Calculated properties

Cs3CrF7 (Pbam) by r2SCAN+U -> elastic stiffness C44 16.5 GPa, elastic stiffness C55 16.5 GPa, elastic stiffness C66 8.6 GPa
orthorhombic Cs$_{5}$TaS$_{4}$Br$_{2}$ (Amm2) by r2SCAN+SOC -> VB spin splitting 3 meV, conduction-electron spin splitting 0.00 meV
monoclinic C$_{32}$H$_{22}$CuF$_{2}$N$_{6}$S$_{4}$ (C2/m) by r2SCAN+rVV10 -> magnitude of e²qQ/h at the S site 31.6 MHz, highest pure quadrupole resonance frequency of sulfur 15.9 MHz, electric field gradient V$_{zz}$ at F 27.3 ×10²¹ V/m², EFG asymmetry (F) 0.18
monoclinic K$_{5}$NpO$_{6}$ (C2/m) by r²SCAN -> first-neighbor distance r(Np–O) 2.02 Å, first-neighbor distance r(K–O) 2.64 Å
Ba7Ti(BO3)6 (R-3) by r2SCAN shifted to the HSE06 gap -> n(E ⊥ c) at 589 nm 1.80, index of refraction for c-polarized light (589 nm) 1.82
carlinite (Tl$_{2}$S) by r2SCAN+rVV10 -> average net Bader charge per Tl atom 0.48 e, average net Bader charge per S atom -0.96 e
MnGa2TeS3 (P1) by r²SCAN -> volume per atom 24.4 Å³/atom
orthorhombic CrPd$_{3}$Au$_{4}$ (Immm) by r²SCAN -> magnetic moment per atom 0.00 μB/atom